Computed values

sapphire (Al2O3), substitutional magnesium impurity at the aluminum site, charge 0, spin 1/2, about C1 symmetry, nucleus: O with 3 Al at 1.81 to 1.93 Å and 1 Mg at 1.94 Å, 2.95 Å from the atom with the most spin / r2SCAN on HSE06 geometries / quadrupole coupling eQVzz/h of ¹⁷O 2.49 MHz / net spin on the atom (in its Voronoi cell) 0.026 electrons
α-quartz SiO2 [P3221], C on Si's site next to Ge on Si's site, charge -1, spin 1/2, about C1 symmetry, nucleus: O with 1 Si at 1.60 Å and 1 Ge at 1.90 Å, 1.9 Å from the atom with the most spin / HSE06 (remark: this charge is never the stable one; the sign means little, as η is near 1) / quadrupole coupling eQVzz/h of ¹⁷O -4.07 MHz / field-gradient asymmetry η 0.93
monoclinic HfO2 [#14], substitutional iron impurity at the hafnium site, charge 0, spin 2, about C1 symmetry, nucleus: O with 1 Fe at 1.82 Å and 2 Hf at 2.13 to 2.17 Å, 1.82 Å from the atom with the most spin / r2SCAN on HSE06 geometries (remark: the ground state is unsure) / quadrupole coupling eQVzz/h of ¹⁷O -5.32 MHz / net spin on the atom (in its Voronoi cell) 0.100 electrons